Sc4AgCu2Ga (space group R-3m), Li substituting for Ag, 1 in 4 / HSE / density of states within about 0.4 eV of the Fermi level 0.574 states/eV per atom
ZrPd9Sb2 (space group P4/mmm), neutral Pd vacancy (site 1 of 4), 24-atom cell, from the pure elements / GGA-PBEsol / formation energy 2.25 eV
CoHf$_2$Ni$_6$ (space group C2/m), (001) facet, 17.8 Å film / HSE (remark: doubtful: it includes the strain energy of another functional's geometry) / surface energy 2.36 J/m²
Mo$_2$O$_8$Zr (space group C2/m) / evGW0@r2SCAN / onset of strong absorption (10 per μm) 5.265 eV / reflectance at 589 nm 11.73 % / refractive index at 589 nm 2.042 / extinction coefficient at 589 nm 0.000 / refractive index at 193 nm 2.656 / extinction coefficient at 193 nm 1.445